According to PBEsol, LiF (Fm-3m) (P = 5 GPa) has a G_Hill of 64.62 GPa, a VRH Young's modulus of 158.2 GPa, a c11 of 177.3 GPa, a c12 of 54.56 GPa and a c44 of 66.87 GPa. Experiment gives LiF (Fm-3m) at ambient pressure a shear modulus of 45 GPa, a Young's modulus of 91 GPa and a C11 of 111.2 GPa (single crystal, 300 K, adiabatic). Experiment gives LiF (NaCl type, Fm-3m) at ambient pressure a C12 of 47.67 GPa (single crystal, 298 K). Experiment gives LiF (rock salt, Fm-3m) at ambient pressure a C44 of 62.81 GPa (single crystal).

According to PET-OMAD-S (machine-learned potential), AlB2-type YB2 (P6/mmm) (at 12 GPa) has a G_Hill of 160.1 GPa, a VRH Young's modulus of 377.2 GPa, a c11 of 392.9 GPa, a c12 of 84.10 GPa, a c13 of 108.7 GPa and a c33 of 369.8 GPa.

At the PET-OMAD-S (machine-learned potential) level, BaSrMg₄Sb₄ (C2/m) shows a G_Hill of 24.18 GPa, a VRH Young's modulus of 59.69 GPa, a frequency of the highest optical mode at Γ in the computed cell of 259.7 cm^-1, an alloy formation enthalpy from the P-3m1 parent compounds BaMg₂Sb₂ and SrMg₂Sb₂ of 3.636 meV atom⁻¹, an isotropic Poisson ratio (VRH) of 0.234 and a speed of sound (longitudinal, polycrystalline) of 3.984 km/s.

According to PBEsol, ScAlN₂ (R-3m) has a G_Hill of 164.1 GPa, a VRH Young's modulus of 398.8 GPa, a c11 of 479.5 GPa, a c12 of 125.5 GPa and a c13 of 94.67 GPa.